DFT results

titania in Fm-3m, on the lattice of HfO2 / r²SCAN / theoretical band gap 1.31 eV [experimental value: unstrained TiO2 (phase not stated): band gap 3.05 eV (above 800 K)]
germanium monosulfide in R3m / PET-OMat-S (machine-learned potential) / shear modulus (Hill average) 22.85 GPa / Young's modulus (Hill average) 57.00 GPa / elastic constant C11 88.06 GPa / elastic constant C12 25.49 GPa / elastic constant C13 28.99 GPa / elastic constant C33 34.11 GPa
CrFeO3 in R-3, -1.2% uniaxial strain along [0001] / MACE-MPA-0 (machine-learned potential) / volume 10.5 Å³ per atom
AlB2-type yttrium diboride / PET-OMAD-S (machine-learned potential) / formation energy -0.63 eV per atom
BaWGe in P4/nmm / DFT-LDA (remark: doubtful: it includes the strain energy of another functional's geometry) / formation energy -0.13 eV per atom
Ge4OS3 in Pm / HSE06@PBE / theoretical smallest direct gap 1.895 eV
α-gallium(III) oxide in R-3c, +1.6% biaxial strain in the (0001) plane / r2SCAN+D3(BJ) / theoretical band gap 3.13 eV [experimental value: unstrained Ga2O3 (α, corundum, R-3c): band gap 5.1 eV]
B1 lead(II) selenide / PW91 / theoretical band gap 0.26 eV [experimental value: band gap 0.26 eV (halite, 298 K)]
ordered Si0.375Ge0.625 in Pm / HSE / theoretical band gap 0.95 eV
MgS2 in P6_3/mmc / r²SCAN (remark: without LO-TO splitting) / highest zone-center phonon frequency 520 cm⁻¹
NaHNb2O6 in R3 / GGA-PBE / density 4.139 g/cm³ / mean distance to the nearest neighbour 1.783 Å / lattice constant a 5.399 Å / lattice constant c 14.58 Å / mean distance from the H site to its 6 nearest neighbours 2.135 Å
ordered In0.5Ga0.5N in I-42d / r2SCAN+D3(BJ)-ATM+SOC (remark: doubtful: it includes the strain energy of another functional's geometry) / formation energy -0.37 eV per atom